First-principles data

Ce2GeCl2 (P-3m1) by DFT-LDA => net magnetic moment μ 0.35 μB per atom
TaB12 (Fm-3m) by DFT (r2SCAN) => volume 7.6 A^3/atom